{"compound": "hafnium tin platinum sulfide (HfSn₂Pt₂S₁₀)", "space_group": "No. 156", "system": "neutral S on the Pt site (site 2 of 2), 45-atom cell, from the pure elements", "method": "HSE06", "remark": "doubtful: it includes the strain energy of another functional's geometry", "energy of formation [eV]": 3.85}
{"compound": "La2MnRh4Ge3", "space_group": "P-4m2", "system": "neutral Mn-on-La antisite, 30-atom cell, from the pure elements", "method": "HSE06", "remark": "not the ground state; doubtful: it includes the strain energy of another functional's geometry", "energy of formation [eV]": 2.62}